First-principles data

crystal; space group; method; result; experiment
CaMgGaTaO6; Pc; r2SCAN; computed direct band gap 4.78 eV; -
orthorhombic BaHfSe₃; Cmcm, #63; HSE06; "computed direct band gap 1.34 eV; computed fundamental gap including spin–orbit effects 0.83 eV"; -
Rb2LiAlAs2; Cmce; HSE06+D3; "computed direct band gap 2.39 eV; computed fundamental gap including spin–orbit effects 2.23 eV; volumetric mass density 4.02 g/cm3; energy relative to competing phases -63 meV per atom"; -
orthorhombic Ag₂SiO₃; Cmc2₁, #36; HSE06+D3; "computed direct band gap 2.12 eV; computed fundamental gap including spin–orbit effects 1.75 eV; volumetric mass density 6.09 g/cm3; energy relative to competing phases 44 meV per atom"; Ag2SiO3 (orthorhombic, P212121): density 6070 kg/m³
trigonal HgTe; P3₂21, #154; HSE06+D3; "computed direct band gap 1.10 eV; computed fundamental gap including spin–orbit effects 0.78 eV; volumetric mass density 9.32 g/cm3; energy relative to competing phases 12 meV per atom"; "HgTe (F-43m): band gap 0.0 eV (300 K); HgTe (phase not stated): band gap 0.0 eV (zero-gap material); HgTe (zincblende, F-43m): density 8.076 g/cm³ (300 K)"
tetragonal Zn₂SnS₄; I4̄, #82; HSE06; "computed direct band gap 2.63 eV; volumetric mass density 3.94 g/cm3; energy relative to competing phases 40 meV per atom"; -
2H-SiC; -; HSE06; computed direct band gap 5.05 eV; SiC (3C, F-43m): smallest direct gap 6.0 eV (298 K)
tetragonal NaBaZrSbO₆; P4/nmm, #129; HSE06; computed direct band gap 5.24 eV; -
rhombohedral Si₅As₆O₂₅; R3, #146; HSE06; computed direct band gap 4.68 eV; -
monoclinic Al₄Si₂C₅; P2₁/c, #14; HSE06; computed direct band gap 2.35 eV; -
orthorhombic GaOF; Pnma, #62; HSE06; computed direct band gap 5.07 eV; -
hexagonal ordered GaSb₀.₂₅P₀.₇₅; P6₃mc, #186; HSE06; "computed direct band gap 1.25 eV; computed fundamental gap including spin–orbit effects 1.14 eV"; -
anti-K2NiF4-type Sr₄Sb₂O; -; HSE06; computed direct band gap 1.69 eV; -
calcite-type GaBO3; R-3c; r2SCAN0; "computed direct band gap 7.82 eV; volumetric mass density 5.09 g/cm3; energy relative to competing phases -33 meV per atom"; -
hexagonal ordered B₂Se₁.₅S₁.₅; P6̄2c, #190; HSE06; computed direct band gap 2.95 eV; -
monoclinic AgAlGeS₄; Pc, #7; HSE06; "computed direct band gap 3.47 eV; computed fundamental gap including spin–orbit effects 3.28 eV; volumetric mass density 3.49 g/cm3; energy relative to competing phases 26 meV per atom"; -